Simulation summary

Within r2SCAN meta-GGA, Ni at the Σ5 (310)[001] symmetric tilt grain boundary in fcc Al (one solute atom per 1.01 nm²) (remark: not checked against measurements; may depend on the cell's size) is found to have an energy change on moving the solute from a substitutional site in bulk Al to the free-surface site where cleavage leaves it of -0.12 eV.